First-principles data

Ni(HSeO3)2·4H2O (C2/c) was studied in r2SCAN+U+rVV10, where its electrons per atom (filled shells, Ni 3d) equals 8.2, its band centre from the valence band top (filled shells, Ni 3d) equals -1.80 eV, its electrons per atom (filled shells, H 1s) equals 0.4, its band centre from the valence band top (filled shells, H 1s) equals -7.01 eV, its electrons per atom (filled shells, Se 4p) equals 2.2 and its band centre from the valence band top (filled shells, Se 4p) equals -4.83 eV.